Computed values

Formula  Symmetry  Theory  Bulk modulus K [GPa]
tetragonal Ba1 Cu1 F4  I4/mcm  r2SCAN+U  59